Simulation summary

| Compound | Space group | Method | Energy separation ΔE to the next valence band [eV] |
|---|---|---|---|
| C13H9BrO | P-1 | r2SCAN+rVV10 | 0.00 |
| niobium(V) oxide (Nb2O5) | P212121 | r2SCAN meta-GGA | 0.00 |
| MgH4S2I2 | Cmm2 | r2SCAN+rVV10 | 0.13 |
| C9H6O4 | P21/c | r2SCAN+rVV10 | 0.00 |
| silver aluminium sulfide (AgAlS2) | R-3m | r2SCAN meta-GGA | 0.00 |
| Bi4Ti3O12 | I4/mmm | r2SCAN meta-GGA | 0.44 |
| K3ZnCl5 | I4/mcm | r2SCAN+rVV10 | 0.03 |
| Ra2SnO4 | I4/mmm | r2SCAN meta-GGA | 0.36 |
| CsN3S2O4 | P21/c | r2SCAN meta-GGA | 0.00 |
| HfTcFeSb | F-43m | r2SCAN meta-GGA | 0.00 |
| GeSb2Te4 | R3m | r2SCAN+rVV10 | 0.51 |
| Sc2TiO5 | Pnma | r2SCAN meta-GGA | 0.00 |
| Na3OsH7 | P42/mnm | r2SCAN meta-GGA | 0.00 |
| BaLaAgTeS2 | Cmcm | r2SCAN+rVV10 | 0.14 |
| Rb3GaF6 | P-1 | r2SCAN meta-GGA | 0.00 |
| Tl4CaCd3F12 | Im-3m | r2SCAN meta-GGA | 0.32 |
| MgCdSe2 | P-4m2 | r2SCAN+rVV10 | 0.00 |
| silver trifluoromethanesulfonate (AgCSO3F3) | R-3 | r2SCAN+rVV10 | 0.34 |
| SrCuScTe3 | Cmcm | r2SCAN+rVV10 | 0.02 |
| elpasolite Cs2NaDyBr6 | - | r2SCAN+rVV10 | 0.00 |
| Rb2Zn3GeP4 | C222 | r2SCAN meta-GGA | 0.00 |
| titanium(IV) sulfite (Ti(SO3)2) | P21/c | r2SCAN+U | 0.12 |
| LiAu3ZrTe4 | P-43m | r2SCAN+rVV10 | 0.00 |
| SrBiVO5 | P-1 | r2SCAN meta-GGA | 0.52 |
| C10H12O4 | P21 | r2SCAN+rVV10 | 0.00 |
| NaSO2 | P2/c | r2SCAN meta-GGA | 0.08 |
| BaScSe2F | P4/mmm | r2SCAN meta-GGA | 1.29 |
| Na3H2F | C2/c | r2SCAN meta-GGA | 0.15 |
| FeGeSi30 | P1 | r2SCAN meta-GGA | 0.28 |
| CaAsF5 | P21/c | r2SCAN meta-GGA | 0.00 |
| RbBe2AsH2 | Cmcm | r2SCAN meta-GGA | 0.06 |
| spinel MgSc2Te4 | - | r2SCAN+rVV10 | 0.00 |